Computed values

compound  symmetry  method  result
Nb<sub>3</sub>Ni  Cmmm  r²SCAN  ε″ (interband, 0.5 eV) 75; ε″ (interband, 0.75 eV) 82; ε″ (interband, 1 eV) 65; ε″ (interband, 1.25 eV) 48; ε″ (interband, 1.5 eV) 40; ε″ (interband, 2 eV) 24
LaAg3Zn  I4mm  r²SCAN  ε″ (interband, 3 eV) 5.0; ε″ (interband, 5 eV) 6.0